* ZrNbGeS6 (space group P3m1): HSE06 (remark: doubtful: it includes the strain energy of another functional's geometry) formation energy -1.0 eV atom⁻¹